{"formula": "SrHfCu₄Al₂", "sg": "P6̄m2, no. 187", "xc": "HSE06", "DOS within ~0.4 eV of EF [states/eV per atom]": 0.366}
{"formula": "Cr₃Ru", "sg": "P4/mmm, no. 123", "xc": "TM", "remark": "doubtful", "net spin moment [μB/atom]": 0.40}
{"formula": "Cs₂SrMnBr₆", "sg": "P3̄m1, no. 164", "xc": "r2SCAN", "highest spin moment of any atom [μB]": 4.620}
{"formula": "layered LiRhO₂", "xc": "TPSS", "calculated largest eigenvalue gap in the neighborhood of the Fermi level [eV]": 1.628, "calculated electronic gap between occupied and empty levels [eV]": 1.628}
{"formula": "Ti₆CoCu₅ (0 0 1) surface", "sg": "C2/m, no. 12", "case": "6.3 Å thick", "xc": "LDA", "remark": "doubtful: it includes the strain energy of another functional's geometry", "surface formation energy [J m⁻²]": 2.38}
{"formula": "TiTa₂Ru₄Al (1 1 0) surface", "sg": "P4/mmm, no. 123", "case": "4.4 Å thick", "xc": "HSEsol", "DOS within ~0.2 eV of EF [states/eV per atom]": 0.482}
{"formula": "NbIrIn", "sg": "P6̄2m, no. 189", "xc": "PET-OMat-S (machine-learned potential)", "arithmetic mean of the Voigt and Reuss shear moduli [GPa]": 68.14, "isotropic Young's modulus in the Voigt–Reuss–Hill (VRH) scheme [GPa]": 181.7, "C11 [GPa]": 286.2, "C12 [GPa]": 173.2, "C13 [GPa]": 106.7, "C33 [GPa]": 292.2}
{"formula": "CoRe₂O₈", "sg": "P3̄, no. 147", "case": "neutral V(O) (1-fold site), cell size N_atoms = 33", "xc": "r2SCAN+rVV10", "DOS within ~0.4 eV of EF [states/eV per atom]": 0.079, "spin polarisation of the electronic states near the Fermi level [%]": -62.31, "net spin magnetisation per cell [μB]": 9.001, "highest spin moment of any atom [μB]": 2.683}
{"formula": "HfZrTi2Ni4Si4", "sg": "Cm", "xc": "SevenNet-l3i5 (machine-learned potential)", "remark": "doubtful: it relaxed to a cell whose proportions differ from the given one's by over 8%", "atomic volume [Å^3/atom]": 14.5}
{"formula": "tetragonal Heusler FeRh₂Sn", "xc": "r2SCAN", "atomic volume [Å^3/atom]": 14.9}
{"formula": "ZrMoSi (1 0 0) surface", "sg": "Pnma, no. 62", "case": "6.9 Å thick", "xc": "r2SCAN", "mean distance to the closest neighbouring atom [Å]": 2.572, "film thickness measured between the outermost atomic centers [Å]": 5.812, "minimum atomic pair distance r_min [Å]": 2.426}
{"formula": "CaLaSe₂ (0 0 1) surface", "sg": "I4₁/amd, no. 141", "case": "11.9 Å thick", "xc": "r2SCAN", "remark": "doubtful", "electron work function [eV]": 2.15}
{"formula": "La₆Co₂N (1 1 0) surface", "sg": "C2/m, no. 12", "case": "14.9 Å thick", "xc": "r2SCAN", "mean distance to the closest neighbouring atom [Å]": 2.419, "film thickness measured between the outermost atomic centers [Å]": 13.30, "minimum atomic pair distance r_min [Å]": 2.222}
{"formula": "In₃Al₂P₃Sb₂", "sg": "Cm, no. 8", "xc": "SG4", "calculated electronic gap between occupied and empty levels [eV]": 0.000}
{"formula": "UAu₂Al₂ (1 1 0) surface", "sg": "Cmme, no. 67", "case": "4.3 Å thick", "xc": "PBEsol+SOC", "remark": "not the ground state", "surface formation energy [J m⁻²]": 1.42}
{"formula": "IrAl₃ (1 1 0) surface", "sg": "Pnma, no. 62", "case": "7.8 Å thick", "xc": "LDA", "DOS within ~0.2 eV of EF [states/eV per atom]": 0.358}
{"formula": "BaPdZnSb₂ (1 1 0) surface", "sg": "P4/nmm, no. 129", "case": "4.8 Å thick", "xc": "PBEsol", "remark": "doubtful", "DOS within ~0.2 eV of EF [states/eV per atom]": 0.690}
{"formula": "GdTaO₄ (gadolinium tantalate)", "sg": "P2/c, no. 13", "case": "Mo(Ta), dopant: Mo, 12.5%", "xc": "HSE06", "calculated largest eigenvalue gap in the neighborhood of the Fermi level [eV]": 2.364, "calculated electronic gap between occupied and empty levels [eV]": 2.307, "net spin magnetisation per cell [μB]": 57, "highest spin moment of any atom [μB]": 6.943}
{"formula": "Hf7TiC6N2", "sg": "Cm", "case": "B substituting for N (site 2 of 2), 1 in 4", "xc": "OFR2", "DOS within ~0.4 eV of EF [states/eV per atom]": 0.152}
{"formula": "GaAlPSb", "sg": "Cm, no. 8", "xc": "r2SCAN+rVV10", "atomic volume [Å^3/atom]": 24.2}
{"formula": "Mn₃CoFe₆Ni₆", "sg": "I4mm, no. 107", "xc": "r2SCAN", "DOS within ~0.4 eV of EF [states/eV per atom]": 0.661, "spin polarisation of the electronic states near the Fermi level [%]": -50.31, "highest spin moment of any atom [μB]": 3.607, "energy relative to the composition-weighted average of Mn₂Fe₃Ni₃ and Co₂Fe₃Ni₃ in their P4mm forms [meV/atom]": -7.354}
{"formula": "TaCo₆Si₆ (101̄1) surface", "sg": "P6/mmm, no. 191", "case": "7.3 Å thick", "xc": "r2SCAN", "DOS within ~0.2 eV of EF [states/eV per atom]": 0.625}
{"formula": "Pb₂ZrNbO₆", "sg": "R3m, no. 160", "case": "Bi(Pb) (site 1 of 2), 1 out of 8", "xc": "r2SCAN", "remark": "doubtful: a missing or small moment may come from starting with too little spin, or none", "DOS within ~0.4 eV of EF [states/eV per atom]": 0.142}
{"formula": "TiTaCo₂Al₄", "sg": "Pmm2, no. 25", "xc": "r2SCAN", "DOS within ~0.4 eV of EF [states/eV per atom]": 0.458}